First-principles data

At the hybrid DFT (HSE06) level, tetragonal ordered LaSb2O4Br0.5Cl0.5 [I4/mmm, No. 139] shows an energy relative to the composition-weighted average of LaSb2O4Cl and LaSb2O4Br in their P4/mmm forms of 1.430 meV/atom.